At the r²SCAN molecular dynamics level, the recoil ejection of OH from the surface of α-cristobalite SiO2(101) with 4.9 F per nm², then modified (added HF: 0.6 per nm²) (kick along the outward normal to the group OH as a whole, which has 1 O-Si bond to the surface and whose O lies 0.61 Å below the highest atom, 1.63 nm² cell at 0 K, one trajectory after a recoil of 8.219 eV) shows a force pulling the OH back (at 5.74 fs) of 4.41 eV/Å, a force pulling the OH back (at 12.31 fs) of 4.44 eV/Å, a force pulling the OH back (at 20.28 fs) of 3.53 eV/Å, a force pulling the OH back (at 31.49 fs) of 1.88 eV/Å, a force pulling the OH back (at 47.81 fs) of 0.61 eV/Å and a force pulling the OH back (at 70.31 fs) of 0.22 eV/Å.